Computed values

r²SCAN+rVV10 gives Pbca Hf0.5Zr0.5O2 (201) (long axis along a, Δμ_H2O = -1.5 eV relative to an isolated molecule's energy at 0 K, lowest-energy termination) (remark: not checked against measurements) a surface concentration of water of 4.0 H2O per nm².